Calculated properties

adsorbate-free Si(001)-(2×1) strained biaxially by +1.5% in the surface plane, neutral Ge atom on Si's site, 2.44 nm² cell by rev-vdW-DF2//r2SCAN+rVV10 (remark: r2SCAN+rVV10 missed its lab check) → energy of the atom in the sixth layer relative to the ninth layer 0.00 eV